First-principles data

1. non-crystalline In-Zn oxide of metal composition In:Zn = 1:3, O atom (bonded to 3 Zn; to 4 Zn without the defect; 3.51 Å from the defect) at interstitial H (charge +1; as a hydroxyl; nearest metals Zn at 2.3 Å, Zn at 2.4 Å, In at 2.7 Å, Zn at 2.9 Å and Zn at 3.2 Å): DFT-r2SCAN (remark: such values missed their lab check; a learned potential made the glass; includes a lasting rearrangement of the glass) C_Q(¹⁷O) 4.07 MHz, EFG tensor asymmetry 0.59
2. amorphous 1:4:1 indium-gallium-zinc oxide, O atom (bonded to 3 Ga; 2.86 Å from the defect) at an O vacancy holding one H (charge -1; as H on metal; the missing O was bonded to 1 In and 2 Ga; nearest metals Ga at 1.8 Å, Ga at 2.0 Å, In at 2.5 Å, Zn at 3.3 Å and Ga at 3.4 Å): HSE06 on r²SCAN geometries (remark: such values missed their lab check; a learned potential made the glass; it may ionize in a larger cell; metals trap two of the electrons, and in HSE06 such forms are almost never as stable as charge +1) C_Q(¹⁷O) 5.50 MHz
3. non-crystalline In-Zn oxide of metal composition In:Zn = 2:1, O atom (bonded to 3 In; to 3 In and 1 Zn without the defect; 3.60 Å from the defect) at two interstitial H from a split H2 (charge 0; as one H on metal and a hydroxyl; the metals nearest to either H are Zn at 1.6 Å, Zn at 1.7 Å, In at 2.6 Å, Zn at 2.6 Å and In at 2.6 Å): DFT-r2SCAN (remark: such values missed their lab check; a learned potential made the glass) C_Q(¹⁷O) 4.25 MHz, EFG tensor asymmetry 0.65
4. amorphous 10:1:1 indium-gallium-zinc oxide, O atom (of a hydroxyl; neighbours In at 2.30 Å (which has 6 O), In at 2.31 Å (6 O); H at 0.975 Å; 0.98 Å from the defect) at interstitial H (charge -1; as a hydroxyl; nearest metals In at 2.7 Å, In at 2.8 Å, Zn at 2.9 Å, In at 3.2 Å and In at 3.3 Å): HSE06 on r²SCAN geometries (remark: such values missed their lab check; a learned potential made the glass; it may ionize in a larger cell; metals trap two of the electrons, and in HSE06 such forms are almost never as stable as charge +1; the sign means little, as η is near 1) C_Q(¹⁷O) -6.37 MHz, EFG tensor asymmetry 0.99
5. non-crystalline Ga-Zn oxide of metal composition Ga:Zn = 5:1, O atom (bonded to 2 Ga and 1 Zn at 1.81 to 1.98 Å), defect-free, quenched sample 6: LAK on r²SCAN geometries (remark: such values missed their lab check; a learned potential made the glass) C_Q(¹⁷O) 4.45 MHz
6. Ga2O3 in the amorphous state, O atom (bonded to 3 Ga; 2.70 Å from the defect) at interstitial H (charge +1; as a hydroxyl; nearest metals Ga at 2.4 Å, Ga at 2.5 Å, Ga at 2.5 Å, Ga at 2.6 Å and Ga at 3.0 Å): DFT-r2SCAN (remark: such values missed their lab check; a learned potential made the glass) C_Q(¹⁷O) 6.56 MHz, EFG tensor asymmetry 0.14
7. amorphous 2:1:3 indium-gallium-zinc oxide, O atom (bonded to 2 Ga and 1 Zn; 3.94 Å from the defect) at an O vacancy holding one H (charge -1; as H on metal; the missing O was bonded to 1 Ga and 3 Zn; nearest metals Ga at 1.8 Å, Zn at 1.9 Å, Zn at 2.5 Å, Zn at 2.9 Å and Zn at 3.3 Å): DFT-r2SCAN (remark: such values missed their lab check; a learned potential made the glass; it may ionize in a larger cell; metals trap two of the electrons, and in HSE06 such forms are almost never as stable as charge +1) C_Q(¹⁷O) 4.66 MHz, EFG tensor asymmetry 0.55
8. non-crystalline In-Zn oxide of metal composition In:Zn = 1:2, O atom (bonded to 2 In and 2 Zn at 1.92 to 2.24 Å), defect-free, quenched sample 4: r²SCAN with semicore states (remark: such values missed their lab check; a learned potential made the glass) C_Q(¹⁷O) -1.96 MHz
9. non-crystalline Ga-Zn oxide of metal composition Ga:Zn = 2:1, O atom (bonded to 2 Ga and 1 Zn; 3.51 Å from the defect) at interstitial H (charge +1; as a hydroxyl; nearest metals Ga at 2.4 Å, Ga at 2.6 Å, Zn at 2.6 Å, Ga at 2.6 Å and Zn at 3.2 Å): HSE06 on r²SCAN geometries (remark: such values missed their lab check; a learned potential made the glass) C_Q(¹⁷O) 3.56 MHz
10. amorphous 1:3:2 indium-gallium-zinc oxide, O atom (bonded to 2 Ga and 1 Zn at 1.83 to 1.92 Å) (the higher in coupling of 2 such), defect-free, quenched sample 8: LAK on r²SCAN geometries (remark: such values missed their lab check; a learned potential made the glass) C_Q(¹⁷O) 5.61 MHz
11. amorphous 3:2:1 indium-gallium-zinc oxide, O atom (bonded to 1 In, 1 Ga and 1 Zn at 1.83 to 2.15 Å) (the higher in coupling of 2 such), defect-free, quenched sample 7: LAK on r²SCAN geometries (remark: such values missed their lab check; a learned potential made the glass) C_Q(¹⁷O) 5.46 MHz
12. non-crystalline In-Zn oxide of metal composition In:Zn = 1:1, O atom (bonded to 2 In and 2 Zn; 2.96 Å from the defect) at an O vacancy with one H 2.0 Å away (charge -1; as H on metal; the missing O was bonded to 3 In and 1 Zn; the metals nearest to the vacant site are Zn at 1.5 Å, In at 2.0 Å, In at 2.3 Å, In at 2.8 Å and In at 3.0 Å): HSE06 on r²SCAN geometries (remark: such values missed their lab check; a learned potential made the glass; it may ionize in a larger cell; metals trap two of the electrons, and in HSE06 such forms are almost never as stable as charge +1) C_Q(¹⁷O) 1.53 MHz
13. non-crystalline In-Ga oxide of metal composition In:Ga = 3:1, O atom (bonded to 3 In and 1 Ga at 1.90 to 2.34 Å), defect-free, quenched sample 8: LAK on r²SCAN geometries (remark: such values missed their lab check; a learned potential made the glass) C_Q(¹⁷O) -2.61 MHz
14. non-crystalline In-Ga oxide of metal composition In:Ga = 1:5, O atom (bonded to 3 Ga; 2.76 Å from the defect) at an O vacancy holding one H (charge +1; as H on metal; the missing O was bonded to 3 Ga; nearest metals Ga at 2.0 Å, Ga at 2.1 Å, Ga at 2.2 Å, In at 3.5 Å and In at 3.7 Å): LAK on r²SCAN geometries (remark: such values missed their lab check; a learned potential made the glass) C_Q(¹⁷O) 4.41 MHz
15. amorphous Ga-Zn oxide (Ga:Zn = 1:1), O atom (bonded to 1 Ga and 2 Zn at 1.80 to 1.91 Å), defect-free, quenched sample 8: r²SCAN with semicore states (remark: such values missed their lab check; a learned potential made the glass) C_Q(¹⁷O) 5.05 MHz
16. amorphous 3:1:1 indium-gallium-zinc oxide, O atom (bonded to 3 In and 1 Zn; 2.97 Å from the defect) at an O vacancy holding two H (charge +2; as one H on metal and a hydroxyl; the missing O was bonded to 2 In and 1 Ga; nearest metals Ga at 1.7 Å, In at 2.3 Å, In at 2.9 Å, In at 3.3 Å and Zn at 3.4 Å): DFT-r2SCAN (remark: such values missed their lab check; a learned potential made the glass; includes a lasting rearrangement of the glass) C_Q(¹⁷O) -4.13 MHz, EFG tensor asymmetry 0.73